First-principles data

BiPtTi6(111) slab [Pm-3] by DFT-r2SCAN => work function 3.4 eV
BTi6 [P-31c], without spin polarization by DFT-r2SCAN => calculated band-gap energy 0.0 eV
F6GdHgNa [P3] by DFT-r2SCAN (remark: the magnetic order is undecided) => largest local moment 6.88 Bohr magnetons, μ_0M_s 0.72 T, energy of the lowest non-ferromagnetic order relative to the ferromagnetic state 0.0 meV per magnetic atom
Ag5Al4(001) slab [P-1] by DFT-r2SCAN => work function 4.4 eV
Al2NbTi3 [P-3m1] by DFT-r2SCAN => shear modulus of elasticity 68 GPa, modulus of elasticity 174 GPa
Nb2Si(321) slab [I4/mcm] by DFT-r2SCAN => surface energy 2.7 J m-2
BaCu2S4Sn [P3_121] by r²SCAN+rVV10 => mass density 4.66 g/cc, E_hull (compound itself excluded from the hull) -10 meV per atom, cohesive energy 4.24 eV atom⁻¹ [measured: BaCu2S4Sn (trigonal, P31): density = 4.574 g/cm³ (single crystal, calculated from X-ray cell)]
F48Ga7ReTa8 [P1] by DFT-r2SCAN (remark: the magnetic order is undecided) => net magnetization 0.1 μB per atom
AsLa2Si [Cmcm] by DFT-r2SCAN => elongation of the Wulff shape 1.08, equilibrium crystal shape (ECS) flatness 1.006, surface area fraction of the dominant form on the equilibrium crystal shape 69 %, weighted surface energy of the Wulff shape 0.70 J m-2, formation energy of a 5 nm nanoparticle -1.112 eV atom⁻¹
AsCuPtSe2(130) slab [Cmc2_1] by DFT-r2SCAN => work function 5.3 eV
LiCN5H2 [P2_1/c] by DD-r²SCANH => calculated band-gap energy 7.4 eV
NTi2Zn MAX phase(20-21) slab by DFT-PBEsol => surface energy 2.0 J m-2
Ge3In2Mg3 [Pnma] by DFT-r2SCAN => net magnetization 0.0 μB per atom
AlPdTi [P6_3/mmc] by r²SCAN+rVV10 => mass density 6.60 g/cc, E_hull (compound itself excluded from the hull) -18 meV per atom, cohesive energy 5.05 eV atom⁻¹, electronic DOS g(EF) 0.64 per eV per atom
Ga4Y3Zn7 [C2/m] by MS2 => mean atomic volume 17 Å³ per atom
Cu3Au-type GeMn3 by DFT-r2SCAN => mean atomic volume 14 Å³ per atom
AsBiO5Pb [C2/m] by a symmetry test for polarity (on r²SCAN's structure) => intrinsic coercive field 0 MV/cm
TiCo4Al3 [I4/mmm] by DFT-r2SCAN => mass density 6.39 g/cc, E_hull (compound itself excluded from the hull) 14 meV per atom, cohesive energy 4.85 eV atom⁻¹, electronic DOS g(EF) 0.25 per eV per atom
Sm8HfPd7Sb16 [I-4m2] by DFT-r2SCAN => formation energy -0.9 eV atom⁻¹
Bi15O64PdV16 [Imm2] by DFT-r2SCAN (remark: the magnetic order is undecided) => net magnetization 0.0 μB per atom
Tl3VSe2S2 [Fmm2], (113) surface by r²SCAN+rVV10 => surface energy 0.3 J m-2
BaCaSb3(201) slab [Pnna] by r²SCAN+rVV10 (remark: perhaps lowered by a distortion) => surface energy 0.5 J m-2
alpha-Zr(0001) slab by DFT-r2SCAN => work function 4.2 eV [measured: Zr (P63/mmc): work function = 4.05 eV (thermionic)]
K2CuF4 [Cmce], (001) surface by r²SCAN+U+rVV10 => surface energy 0.4 J m-2
NbTe2 [P6_3/mmc] by r²SCAN+rVV10 (remark: the magnetic order is undecided) => largest local moment 0.63 Bohr magnetons, μ_0M_s 0.12 T, abs((N_↑ − N_↓)/(N_↑ + N_↓)) at EF 30 %, energy of the lowest non-ferromagnetic order relative to the ferromagnetic state 0.0 meV per magnetic atom
frohbergite (FeTe2) by r²SCAN+rVV10 => formation energy -0.1 eV atom⁻¹ [measured: formation enthalpy = -17.3 kcal/mol (ε, 298 K)]
Ca3Cu12CdSn16O48 [Fm-3] by DFT-HSE06 (remark: the magnetic order is undecided) => largest local moment 0.74 Bohr magnetons, μ_0M_s 0.16 T, energy of the lowest non-ferromagnetic order relative to the ferromagnetic state 0.0 meV per magnetic atom
Ga7InN8 [F-43m] by DFT-HSE06 => calculated Eg (with SOC) 2.47 eV
Gd2O7Si2(10-1) slab [P2_1/c] by DFT-r2SCAN => ionization energy 7.2 eV
Ba-I(211) slab by DFT-r2SCAN => work function 2.3 eV [measured: Ba (Im-3m): work function = 2.49 eV (polycrystal, averaged literature data)]
Ca2Pt2Zn [Immm] by DFT-r2SCAN => bulk modulus K 87 GPa
Hf2N [Pnnm], without spin polarization by r²SCAN+rVV10 => mass density 13.51 g/cc, cohesive energy 7.47 eV atom⁻¹, electronic DOS g(EF) 0.372 per eV per atom